Formula; Space group; Case; Theory; Remark; Result
Al2BP2As; P3m1, no. 156; -; TPSS; -; conduction-band effective mass 0.34 m₀
Mo2W2S5Te3; P3m1, no. 156; neutral V_Te center (site 2 of 3), cell size N_atoms = 48; r2SCAN+rVV10; -; "mean radial displacement of the defect's first coordination shell (positive outward) -0.057 angstrom; greatest distance moved by any host atom 0.082 angstrom"
InCu4Mn; P6_3mc, no. 186; -; HSE12; -; total magnetic moment per atom 0.76 Bohr magnetons per atom
Cu2AgAu4; Pbam, no. 55; neutral Au_Ag center, cell size N_atoms = 28; DFT (r2SCAN); -; average DOS within approximately ±0.4 eV of the Fermi level 0.298 states/eV per atom
FeSbSe; P21/c; (010) surface, 12.1 Å film; r2SCAN+rVV10; -; ionization potential (IP) 4.81 eV
Ag4Pt5; I4/mmm, no. 139; -; SevenNet-0 (machine-learned potential); -; atomic volume 16.4 Å³/atom
SnPdZr; Pnma, no. 62; -; hybrid DFT (HSE06); doubtful: it includes the strain energy of another functional's geometry; formation enthalpy -0.82 eV per atom
BeH2; I-42d, no. 122; (1 1 0) surface plane, slab thickness = 8.3 Å; hybrid DFT (HSE06); -; CBM depth below vacuum 3.13 eV
Au2TlKTe2; P-3m1, no. 164; (11-20) surface plane, slab thickness = 7.0 Å; DFT (PBEsol); -; CBM depth below vacuum 3.58 eV
PdSrSb; P6_3/mmc, no. 194; Pb_Sb center, on 1 of 8 sublattice sites; DFT-LDA; -; average DOS within approximately ±0.4 eV of the Fermi level 0.683 states/eV per atom
Al2In6N5P3; Cm, no. 8; neutral V_P center (site 2 of 3), 32-atom host supercell, chemical potentials taken from the elemental phases; hybrid DFT (HSE06); doubtful: it includes the strain energy of another functional's geometry; energy of formation 1.55 eV
Co2AlGe; Fm-3m; Si substituting for Al, 1 in 8; hybrid DFT (HSE06); -; "average DOS within approximately ±0.4 eV of the Fermi level 0.208 states/eV per atom; spin polarization near the Fermi level 7.27 %; total spin magnetic moment of the cell 12.96 μ_B; largest on-site spin moment 1.037 μ_B"
SnCu7; Fm-3m, no. 225; neutral Cu_Sn center, 32-atom cell, Sn-rich growth conditions; r2SCAN+SOC; doubtful: it includes the strain energy of another functional's geometry; energy of formation -0.38 eV
Nb2NiS6; C2/m, no. 12; -; vdW-DF-cx; -; average DOS within approximately ±0.4 eV of the Fermi level 0.206 states/eV per atom
Co4Mo; C2/m, no. 12; -; DFT (PBEsol); -; "aggregate compressional wave velocity VP 6.423 km s⁻¹; shear sound speed (polycrystalline) 3.480 km s⁻¹; Debye temperature ΘD from the average sound velocity 518.6 K"
ordered SrMg0.5Zn0.5; -; slab cut parallel to the (110) plane, ≈8-Å-thick layer; v2-sregTM; -; electron work function 2.97 eV